First-principles data

HISS run on Fe7Co3PdNi3 (P4mm) finished: net magnetic moment = 2.14 μB per atom
DFT-r2SCAN run on monoclinic Bi1 Pt16 Sb1 (C2/m) finished: density of states within about 0.4 eV of the Fermi level = 0.939 states/eV per atom, shear modulus (Hill average) = 42.93 GPa, Young's modulus (Hill average) = 121.3 GPa, Poisson's ratio (Hill average) = 0.413, longitudinal speed of sound in a polycrystal = 3.814 km/s, transverse speed of sound in a polycrystal = 1.470 km/s
HSEsol run on hexagonal Ba1 Cu2 Rh3 (P6/mmm) finished: volume = 16.7 Å³ per atom
LAK run on Hf2PdNi3Al2 (P3m1) (remark: doubtful: it includes the strain energy of another functional's geometry) finished: formation energy = -0.59 eV per atom